At the HSE06 level, a pair made of substitutional titanium on the hafnium site and an oxygen vacancy in o-hafnium dioxide (Pca2₁, #29) (charge +1, spin 1/2, on the O site with 4 Hf at a mean 2.18 Å, about C1 symmetry, nucleus: O with 3 Hf at 2.09 to 2.32 Å and 1 Ti at 2.23 Å, 2.23 Å from the atom with the most spin) (remark: the electron may be partly the host's own) shows an isotropic hyperfine interaction with the oxygen-17 nucleus of -0.78 MHz, an axial component of the ¹⁷O hyperfine tensor, (A∥ − A_iso)/2 of -1.81 MHz, a ¹⁷O quadrupolar coupling constant C_Q of 1.06 MHz, an EFG asymmetry (V_xx − V_yy)/V_zz of 0.60, a Voronoi spin population of the atom of 0.018 electrons and an integrated p spin density inside the atomic PAW sphere of 0.003 electrons.

According to r2SCAN, an O atom (bonded to 1 In and 2 Ga; 2.64 Å from the defect) at interstitial H (charge -1; as H on metal; nearest metals In at 1.8 Å, In at 1.9 Å, Ga at 2.9 Å, Ga at 3.0 Å and Ga at 3.1 Å) in a-In–Ga–Zn–O with cation ratio In:Ga:Zn = 3:2:1 (remark: such values missed their lab check; a learned potential made the glass; usually not the lowest form at this charge; includes a lasting rearrangement of the glass) has a ¹⁷O quadrupolar coupling constant C_Q of 6.11 MHz and an electric-field-gradient (EFG) asymmetry η of 0.82.

According to PBEsol, diffusion of the pair of substitutional Si and a vacancy on Al sites in bulk L12 Al3Sc (remark: not checked against measurements) has an E_m of 1.06 eV.

At the PBEsol level, a single Cl adatom on bare GaN(10-10) (remark: the same calculation in r2SCAN+rVV10 missed its lab check on barriers) shows an activation energy for surface diffusion by hopping, second-lowest-barrier direction of 1.379 eV.